Calculated properties

formula & case & functional & remark & log10 of the net rate per site in s⁻¹, ignoring competing reactions (250 °C) & log10 of the net rate per site in s⁻¹, ignoring competing reactions (350 °C) \\
\hline
amorphous SiO2 with 4.1×10¹⁴ OH/cm² & reaction O-H* + Ru(EtCp)2 → O-Ru(EtCp)* + EtCpH (Ru(EtCp)2 = bis(ethylcyclopentadienyl)ruthenium) at a full inhibitor layer of 2,2,6,6-tetramethyl-3,5-heptanedione (enol) (bound by Hthd + OH* → C11H19O2* + H2O; 1.4 per nm²), less one molecule per cell,, A = 1.45 nm², P = 10 Pa & transition-state theory on HSE06-D3(BJ)//r²SCAN+rVV10 & not checked against measurements; one patch of a glass that a learned potential made; the product can fall back, so it assumes a further step that takes 1 s; the slab has a lower form; with estimated vibrations & -12.8 & -10.3 \\